First-principles data

GGA-PBEsol predicts that Sn on Ta's site next to a vacancy of Ta in Ta (space group Im-3m) (in the lowest form on its migration path) (remark: a rival form or path lies close; this method missed its lab check) has a minimum principal component of the elastic dipole tensor (positive = expansive) of -7.7 eV, a second-largest principal component of the elastic dipole tensor (positive if the defect expands the lattice) of -5.9 eV and a largest principal value of the elastic dipole tensor (positive for lattice expansion) of -5.9 eV. HSE predicts that the Al_Sn-V_O complex in rutile SnO₂ (ground-state structure at each charge state q) (remark: the supercell may bias an open shell's anisotropy; not checked against measurements) has an algebraically smallest eigenvalue of P_ij, the elastic dipole tensor, in the +2 charge state with E_F at the valence-band edge (positive if the crystal expands) of -21.0 eV, a middle eigenvalue of the elastic dipole tensor, charge state +2, E_F at the valence band maximum (positive for lattice expansion) of -6.3 eV and a most positive principal value of the elastic dipole tensor for charge state +2, Fermi level pinned at the VBM (positive for an expansive defect) of 8.7 eV. GGA-PBEsol gives the Sᵢ defect in β-Si₃N₄ (space group P6₃/m, #176) (minimum-energy geometry along the jump path) (remark: not checked against measurements) a lowest principal value of the force dipole tensor at defect charge q = 0 (positive when it dilates the crystal) of 5.5 eV, an intermediate principal elastic dipole component, charge 0 (sign convention: positive = expansive) of 5.6 eV and a highest principal component of the elastic dipole tensor, P_max (charge state 0, positive for expansion of the host) of 7.7 eV. DD-r²SCAN predicts that the V_Al defect in AlN (ground-state structure at each charge state q) (remark: not checked against measurements) has an algebraically smallest eigenvalue of P_ij, the elastic dipole tensor, in the -3 charge state with E_F at the valence-band edge (positive if the crystal expands) of -13.1 eV, a middle eigenvalue of the elastic dipole tensor, charge state -3, E_F at the valence band maximum (positive for lattice expansion) of 23.3 eV and a most positive principal value of the elastic dipole tensor for charge state -3, Fermi level pinned at the VBM (positive for an expansive defect) of 23.3 eV. DD-r²SCAN gives the C_O-V_O complex in monoclinic HfO₂ (space group P2₁/c, #14) (ground-state structure at each charge state q) (remark: not checked against measurements) a lowest principal value of the force dipole tensor at defect charge q = 0 (positive when it dilates the crystal) of 3.7 eV, an intermediate principal elastic dipole component, charge 0 (sign convention: positive = expansive) of 5.7 eV and a highest principal component of the elastic dipole tensor, P_max (charge state 0, positive for expansion of the host) of 9.7 eV. DD-r²SCAN gives substitutional technetium on the gallium site in wurtzite GaN (space group P6<sub>3</sub>mc) (most stable geometry for each charge state) (remark: not checked against measurements) an algebraically smallest eigenvalue of P_ij, the elastic dipole tensor, in the +1 charge state with E_F at the valence-band edge (positive if the crystal expands) of 0.6 eV, a middle eigenvalue of the elastic dipole tensor, charge state +1, E_F at the valence band maximum (positive for lattice expansion) of 5.9 eV and a most positive principal value of the elastic dipole tensor for charge state +1, Fermi level pinned at the VBM (positive for an expansive defect) of 7.4 eV. GGA-PBEsol gives interstitial Ag in α-Al2O3 (space group R-3c) (in the lowest form on its migration path) (remark: a rival form or path lies close; not checked against measurements) an algebraically smallest eigenvalue of P_ij, the elastic dipole tensor, in the +1 charge state with E_F at the valence-band edge (positive if the crystal expands) of 24.8 eV, a middle eigenvalue of the elastic dipole tensor, charge state +1, E_F at the valence band maximum (positive for lattice expansion) of 28.0 eV and a most positive principal value of the elastic dipole tensor for charge state +1, Fermi level pinned at the VBM (positive for an expansive defect) of 45.9 eV. r²SCAN predicts that the Pd_Ga defect in beta-Ga₂O₃ (space group C2/m, #12) (ground-state structure at each charge state q) (remark: the supercell may bias an open shell's anisotropy; not checked against measurements) has an algebraically smallest eigenvalue of P_ij, the elastic dipole tensor, in the -1 charge state with E_F at the valence-band edge (positive if the crystal expands) of 8.7 eV, a middle eigenvalue of the elastic dipole tensor, charge state -1, E_F at the valence band maximum (positive for lattice expansion) of 10.4 eV and a most positive principal value of the elastic dipole tensor for charge state -1, Fermi level pinned at the VBM (positive for an expansive defect) of 11.9 eV. HSE gives the Ga_Zn-Oᵢ complex in InGaZnO₄ (space group P2/m, #10) (chemically ordered cations, lowest-energy relaxed structure in each charge state) (remark: not checked against measurements) an algebraically smallest eigenvalue of P_ij, the elastic dipole tensor, in the -1 charge state with E_F at the valence-band edge (positive if the crystal expands) of 3.9 eV, a middle eigenvalue of the elastic dipole tensor, charge state -1, E_F at the valence band maximum (positive for lattice expansion) of 15.0 eV and a most positive principal value of the elastic dipole tensor for charge state -1, Fermi level pinned at the VBM (positive for an expansive defect) of 18.4 eV. DD-r²SCAN gives the C_O-V_O complex in HfZrO₄ (space group Pc, #7) (ordered alloy, lowest-energy configuration for each charge state) (remark: not checked against measurements) an algebraically smallest eigenvalue of P_ij, the elastic dipole tensor, in the -2 charge state with E_F at the valence-band edge (positive if the crystal expands) of 4.3 eV, a middle eigenvalue of the elastic dipole tensor, charge state -2, E_F at the valence band maximum (positive for lattice expansion) of 8.3 eV and a most positive principal value of the elastic dipole tensor for charge state -2, Fermi level pinned at the VBM (positive for an expansive defect) of 15.0 eV. HSE gives the Ni_Si defect in Si (ground-state structure at each charge state q) (remark: the spin is unsure) an algebraically smallest eigenvalue of P_ij, the elastic dipole tensor, in the -1 charge state with E_F at the valence-band edge (positive if the crystal expands) of -11.5 eV, a middle eigenvalue of the elastic dipole tensor, charge state -1, E_F at the valence band maximum (positive for lattice expansion) of -4.9 eV and a most positive principal value of the elastic dipole tensor for charge state -1, Fermi level pinned at the VBM (positive for an expansive defect) of 2.9 eV. DD-r²SCAN predicts that the S_O defect in m-ZrO₂ (ground-state structure at each charge state q) (remark: not checked against measurements) has an algebraically smallest eigenvalue of P_ij, the elastic dipole tensor, in the +2 charge state with E_F at the valence-band edge (positive if the crystal expands) of 3.9 eV, a middle eigenvalue of the elastic dipole tensor, charge state +2, E_F at the valence band maximum (positive for lattice expansion) of 10.1 eV and a most positive principal value of the elastic dipole tensor for charge state +2, Fermi level pinned at the VBM (positive for an expansive defect) of 18.2 eV. DD-r²SCAN gives N on C's site next to a vacancy of C in 3C-SiC (space group F-43m) (in its lowest form at each charge) (remark: not checked against measurements) a lowest principal value of the force dipole tensor at defect charge q = 0 (positive when it dilates the crystal) of -26.6 eV, an intermediate principal elastic dipole component, charge 0 (sign convention: positive = expansive) of -1.1 eV and a highest principal component of the elastic dipole tensor, P_max (charge state 0, positive for expansion of the host) of 16.2 eV. RPBE gives the Hf_Ru defect in Ru (remark: the same calculation in PBEsol missed its lab check) a minimum principal component of the elastic dipole tensor (positive = expansive) of 11.2 eV, a second-largest principal component of the elastic dipole tensor (positive if the defect expands the lattice) of 11.2 eV and a largest principal value of the elastic dipole tensor (positive for lattice expansion) of 15.2 eV. r²SCAN gives the Geᵢ defect in Ge (ground-state structure at each charge state q) a lowest principal value of the force dipole tensor at defect charge q = 0 (positive when it dilates the crystal) of 7.7 eV, an intermediate principal elastic dipole component, charge 0 (sign convention: positive = expansive) of 9.3 eV and a highest principal component of the elastic dipole tensor, P_max (charge state 0, positive for expansion of the host) of 15.9 eV. GGA-PBEsol gives interstitial Al in bixbyite In2O3 (space group Ia-3) (in the lowest form on its migration path) (remark: not checked against measurements) an algebraically smallest eigenvalue of P_ij, the elastic dipole tensor, in the +3 charge state with E_F at the valence-band edge (positive if the crystal expands) of 19.0 eV, a middle eigenvalue of the elastic dipole tensor, charge state +3, E_F at the valence band maximum (positive for lattice expansion) of 20.9 eV and a most positive principal value of the elastic dipole tensor for charge state +3, Fermi level pinned at the VBM (positive for an expansive defect) of 24.1 eV. r²SCAN predicts that a vacancy of Zn in zinc-blende ZnS (space group F-43m) (in its lowest form at each charge) (remark: not checked against measurements) has a lowest principal value of the force dipole tensor at defect charge q = 0 (positive when it dilates the crystal) of -4.4 eV, an intermediate principal elastic dipole component, charge 0 (sign convention: positive = expansive) of 1.6 eV and a highest principal component of the elastic dipole tensor, P_max (charge state 0, positive for expansion of the host) of 3.6 eV. r²SCAN gives the C_Si defect in B20 CoSi (remark: not checked against measurements) a minimum principal component of the elastic dipole tensor (positive = expansive) of -9.0 eV, a second-largest principal component of the elastic dipole tensor (positive if the defect expands the lattice) of 0.0 eV and a largest principal value of the elastic dipole tensor (positive for lattice expansion) of 0.0 eV. HSE predicts that the In_Zn defect in ZnO (ground-state structure at each charge state q) (remark: not checked against measurements) has an algebraically smallest eigenvalue of P_ij, the elastic dipole tensor, in the +1 charge state with E_F at the valence-band edge (positive if the crystal expands) of 6.4 eV, a middle eigenvalue of the elastic dipole tensor, charge state +1, E_F at the valence band maximum (positive for lattice expansion) of 8.4 eV and a most positive principal value of the elastic dipole tensor for charge state +1, Fermi level pinned at the VBM (positive for an expansive defect) of 8.4 eV. HSE predicts that Sn on Hf's site in HfSiO4 (space group I41/amd) (in its lowest form at each charge) (remark: not checked against measurements) has a lowest principal value of the force dipole tensor at defect charge q = 0 (positive when it dilates the crystal) of -2.7 eV, an intermediate principal elastic dipole component, charge 0 (sign convention: positive = expansive) of -2.7 eV and a highest principal component of the elastic dipole tensor, P_max (charge state 0, positive for expansion of the host) of 0.4 eV. DD-r²SCAN predicts that interstitial vanadium in zinc-blende SiGe (ordered alloy, lowest-energy configuration for each charge state) (remark: the spin is unsure; not checked against measurements) has an algebraically smallest eigenvalue of P_ij, the elastic dipole tensor, in the +1 charge state with E_F at the valence-band edge (positive if the crystal expands) of 4.5 eV, a middle eigenvalue of the elastic dipole tensor, charge state +1, E_F at the valence band maximum (positive for lattice expansion) of 5.5 eV and a most positive principal value of the elastic dipole tensor for charge state +1, Fermi level pinned at the VBM (positive for an expansive defect) of 5.5 eV. r²SCAN gives the Cu_La defect in hexagonal La₂O₃ (ground-state structure at each charge state q) (remark: not checked against measurements) an algebraically smallest eigenvalue of P_ij, the elastic dipole tensor, in the -2 charge state with E_F at the valence-band edge (positive if the crystal expands) of 2.3 eV, a middle eigenvalue of the elastic dipole tensor, charge state -2, E_F at the valence band maximum (positive for lattice expansion) of 6.0 eV and a most positive principal value of the elastic dipole tensor for charge state -2, Fermi level pinned at the VBM (positive for an expansive defect) of 6.7 eV. r²SCAN gives the Pd_Ti defect in C54 TiSi₂ (space group Fddd, #70) (remark: not checked against measurements) a minimum principal component of the elastic dipole tensor (positive = expansive) of -3.3 eV, a second-largest principal component of the elastic dipole tensor (positive if the defect expands the lattice) of -0.5 eV and a largest principal value of the elastic dipole tensor (positive for lattice expansion) of 2.0 eV. HSE gives the Cu_Ga defect in CuAu-I ordered InGaAs₂ (ordered alloy, lowest-energy configuration for each charge state) (remark: not checked against measurements) an algebraically smallest eigenvalue of P_ij, the elastic dipole tensor, in the -2 charge state with E_F at the valence-band edge (positive if the crystal expands) of -3.0 eV, a middle eigenvalue of the elastic dipole tensor, charge state -2, E_F at the valence band maximum (positive for lattice expansion) of -3.0 eV and a most positive principal value of the elastic dipole tensor for charge state -2, Fermi level pinned at the VBM (positive for an expansive defect) of 1.6 eV. DD-r²SCAN gives the V_As defect in cubic BAs (ground-state structure at each charge state q) (remark: the same atoms are lower as another defect; not checked against measurements) a lowest principal value of the force dipole tensor at defect charge q = 0 (positive when it dilates the crystal) of -4.5 eV, an intermediate principal elastic dipole component, charge 0 (sign convention: positive = expansive) of -2.9 eV and a highest principal component of the elastic dipole tensor, P_max (charge state 0, positive for expansion of the host) of 2.3 eV. RPBE predicts that the Be_Ta defect in WC-type TaN (remark: not checked against measurements) has a minimum principal component of the elastic dipole tensor (positive = expansive) of -6.5 eV, a second-largest principal component of the elastic dipole tensor (positive if the defect expands the lattice) of -6.5 eV and a largest principal value of the elastic dipole tensor (positive for lattice expansion) of -4.0 eV. r²SCAN gives the W_Ni defect in orthorhombic NiSi (space group Pnma, #62) (remark: not checked against measurements) a minimum principal component of the elastic dipole tensor (positive = expansive) of 6.6 eV, a second-largest principal component of the elastic dipole tensor (positive if the defect expands the lattice) of 10.3 eV and a largest principal value of the elastic dipole tensor (positive for lattice expansion) of 13.0 eV. r²SCAN predicts that the Co_Al defect in θ-CuAl₂ (space group I4/mcm, #140) (remark: not checked against measurements) has a minimum principal component of the elastic dipole tensor (positive = expansive) of -8.1 eV, a second-largest principal component of the elastic dipole tensor (positive if the defect expands the lattice) of -2.7 eV and a largest principal value of the elastic dipole tensor (positive for lattice expansion) of -1.7 eV. DD-r²SCAN predicts that the Mg_Si-V_O complex in α-quartz SiO₂ (space group P3₂21, #154) (ground-state structure at each charge state q) (remark: not checked against measurements) has a lowest principal value of the force dipole tensor at defect charge q = 0 (positive when it dilates the crystal) of -6.6 eV, an intermediate principal elastic dipole component, charge 0 (sign convention: positive = expansive) of 3.6 eV and a highest principal component of the elastic dipole tensor, P_max (charge state 0, positive for expansion of the host) of 8.1 eV. HSE gives interstitial Sn in Si2N2O (space group Cmc21) (in the lowest form on its migration path) (remark: not checked against measurements) a lowest principal value of the force dipole tensor at defect charge q = 0 (positive when it dilates the crystal) of 8.6 eV, an intermediate principal elastic dipole component, charge 0 (sign convention: positive = expansive) of 12.0 eV and a highest principal component of the elastic dipole tensor, P_max (charge state 0, positive for expansion of the host) of 15.8 eV. r²SCAN predicts that interstitial As in CaF2 (space group Fm-3m) (in the lowest form on its migration path) (remark: a rival form or path lies close; not checked against measurements) has an algebraically smallest eigenvalue of P_ij, the elastic dipole tensor, in the -1 charge state with E_F at the valence-band edge (positive if the crystal expands) of 14.8 eV, a middle eigenvalue of the elastic dipole tensor, charge state -1, E_F at the valence band maximum (positive for lattice expansion) of 15.9 eV and a most positive principal value of the elastic dipole tensor for charge state -1, Fermi level pinned at the VBM (positive for an expansive defect) of 31.9 eV.